DFT results

rev-vdW-DF2 predicts that Si* on Ru(0001) (most favorable site, 1.7 Si atoms nm⁻²) has a largest displacement of a host atom of 0.09 Å and a strain energy of the host lattice of 0.15 eV.